DFT-PBEsol predicts that ZnAlGaSeTe₃ (space group P1, triclinic) has an incompressibility of 36 GPa.